{"formula": "Au at the Σ5 (310)[001] symmetric tilt grain boundary in fcc Cu", "case": "one solute atom per 0.81 nm²", "xc": "DFT (r2SCAN)", "remark": "not checked against measurements", "ΔE_seg,FS from substitutional bulk Cu, minimum-energy site on either fracture surface, negative if bound [eV]": -0.65}